First-principles data

Calculations on Pd7Al (P-1, #2) with PET-MAD-S 1.6 (machine-learned potential) yield a bulk elastic modulus of 170 GPa. With DFT-PBEsol, we obtain for Ca2AlNbO6 (Fm-3m, #225) a bulk elastic modulus of 186 GPa. Calculations on Nb2Co5NiAl4 (I4/mmm, #139) with DFT-PBEsol yield a bulk elastic modulus of 202 GPa. With MACE-MPA-0 (machine-learned potential), we obtain for Pb2Mo2NO5 (P4/mmm, #123) a bulk elastic modulus of 157 GPa. With PET-OMat-S (machine-learned potential), we obtain for VSi (P213) a bulk elastic modulus of 168 GPa. Calculations on LaNi2Ga (P6_3/mmc, #194) with DFT-r2SCAN yield a bulk elastic modulus of 92 GPa. With DFT-r2SCAN, we obtain for Sc2SbS (Pmmn, #59) a bulk elastic modulus of 80 GPa. With SevenNet-l3i5 (machine-learned potential), we obtain for SrHfSb (I4/mmm) a bulk elastic modulus of 45 GPa. With PET-MAD-S 1.6 (machine-learned potential), we obtain for In4Hf2GeO12 (P1, #1) a bulk elastic modulus of 190 GPa. With MACE-MPA-0 (machine-learned potential), we obtain for BiOF (R-3m) a bulk elastic modulus of 52 GPa. Calculations on CsRb3S2 (P-4m2, #115) with vdW-DF-C09 yield a bulk elastic modulus of 21 GPa. With MEAM (force field), we obtain for MnFe5Ni2 (P4/mmm) a bulk elastic modulus of 165 GPa.